Simulation summary

## hexagonal Mn$_{4}$NiAuN$_{2}$ (P$\bar{6}$m2, No. 187)
GGA-PBEsol results
net magnetization: 1.26 μB per atom

## MnPtSe3S (Pm)
rev-vdW-DF2 results
net magnetization: 0.46 μB per atom

## tetragonal FeIrPt6 (#139), (100) slab, 5.8 Å film
HSE results
net magnetization: 0.71 μB per atom

## MnCo4Ni8 (C2/m), (100) surface, 11.7 Å film
HSE results
net magnetization: 1.39 μB per atom

## trigonal Ta$_{2}$VO$_{6}$(11$\bar{2}$0) surface (P$\bar{3}$1m, No. 162), 10.3-Å-thick slab
PBEsol+U results
net magnetization: 0.33 μB per atom

## monoclinic Ti$_{5}$MnIr$_{6}$(001) surface (P2/m, No. 10), 6.6-Å-thick slab
HSE results
remark: not the ground state
net magnetization: 0.33 μB per atom

## Hf5MnRh4 (P4/mmm), (110) surface, 9.0 Å film
HSEsol results
net magnetization: 0.28 μB per atom

## trigonal MnTe$_{2}$ (P$\bar{3}$m1, No. 164)
rVV10+SOC results
net magnetization: 1.04 μB per atom

## tetragonal Co$_{5}$CuGa$_{4}$(101) surface (P4/mmm, No. 123), 11.1-Å-thick slab
HSE results
net magnetization: 0.72 μB per atom

## BaMn2Ge2 (I4/mmm)
HSE results
net magnetization: 1.56 μB per atom

## VO2 (Cmcm)
TPSS results
net magnetization: 0.33 μB per atom

## tetragonal MnRh$_{2}$Al$_{3}$(101) surface (P4/mmm, No. 123), 11.2-Å-thick slab
BLYP results
net magnetization: 0.35 μB per atom

## tetragonal LaCoNiP$_{2}$(100) surface (I$\bar{4}$m2, No. 119), 7.6-Å-thick slab
r2SCAN+rVV10 results
net magnetization: 0.14 μB per atom

## IrRhAl$_{4}$, (010) thin film, ~7 Å thick, indexed on the ordered crystal's axes, outermost Al replaced by Ni
HSE results
net magnetization: 0.35 μB per atom

## tetragonal Co$_{3}$Cu (P4/mmm, No. 123)
GGA-PBEsol results
net magnetization: 1.20 μB per atom

## trigonal LiTl$_{2}$TiCl$_{6}$(10$\bar{1}$0) surface (P$\bar{3}$m1, No. 164), 11.9-Å-thick slab
HSE results
net magnetization: 0.10 μB per atom

## Fe4CoAl2 (R-3m)
PBEsol+SOC results
net magnetization: 1.07 μB per atom

## KRhF6 (R-3m)
GGA-PBEsol results
net magnetization: 0.25 μB per atom

## orthorhombic Ni$_{5}$Ge(110) surface (Cmme, No. 67), 4.0-Å-thick slab
HSEsol results
net magnetization: 0.69 μB per atom

## monoclinic CuF$_{3}$ (C2/m, No. 12), freestanding sheet, 2 layers thick
r2SCAN+D4 results
net magnetization: 0.50 μB per atom

## orthorhombic TaV$_{2}$Ge$_{6}$(001) surface (C222, No. 21), 19.8-Å-thick slab
r²SCAN results
net magnetization: 0.21 μB per atom

## cubic BaPbFeNbO$_{6}$ (F$\bar{4}$3m, No. 216)
r²SCAN results
net magnetization: 0.50 μB per atom

## hexagonal MnIr$_{3}$(11$\bar{2}$0) surface (P$\bar{6}$m2, No. 187), 4.0-Å-thick slab
r²SCAN results
net magnetization: 0.48 μB per atom

## tetragonal Ru$_{4}$Ir$_{4}$Co(100) surface (I4/mmm, No. 139), 8.0-Å-thick slab
vdW-DF-cx results
net magnetization: 0.12 μB per atom

## tetragonal WFe$_{2}$Ni(100) surface (I$\bar{4}$m2, No. 119), 7.2-Å-thick slab
HSEsol results
net magnetization: 1.17 μB per atom

## trigonal TlCdCrCl$_{6}$(11$\bar{2}$0) surface (P312, No. 149), 9.7-Å-thick slab
GGA-PBEsol results
net magnetization: 0.33 μB per atom

## TiFeP (Pnma), (001) surface, 6.7 Å film
GGA-PBEsol results
net magnetization: 0.34 μB per atom

## cubic TaMnRuGa(110) surface (F$\bar{4}$3m, No. 216), 8.5-Å-thick slab
DFT-LDA results
net magnetization: 0.38 μB per atom

## LaUAs2 (P4/mmm)
PBEsol+SOC results
net magnetization: 0.50 μB per atom

## tetragonal WFePt$_{2}$(110) surface (P4/mmm, No. 123), 5.8-Å-thick slab
r2SCAN+rVV10 results
net magnetization: 0.82 μB per atom

## monoclinic Mn$_{4}$GaAl$_{5}$ (C2/m, No. 12)
r²SCAN results
net magnetization: 1.15 μB per atom

## PuPt2Si2 (P4/nmm)
DFT-LDA results
remark: not the ground state
net magnetization: 1.06 μB per atom